First-principles data

1. amorphous InGaZnO4, In atom (bonded to 5 O; 3.17 Å from the defect) at an O vacancy holding one H (charge -1; as H on metal; the missing O was bonded to 1 In, 1 Ga and 1 Zn; nearest metals Zn at 2.0 Å, In at 2.1 Å, Ga at 2.2 Å, Ga at 2.6 Å and Ga at 2.9 Å): HSE06 on r2SCAN geometries (remark: such values missed their lab check, which had only other elements; a learned potential made the glass; it may ionize in a larger cell; metals trap two of the electrons, and in HSE06 such forms are almost never as stable as charge +1) C_Q (e²qQ/h) of ¹¹⁵In 277 MHz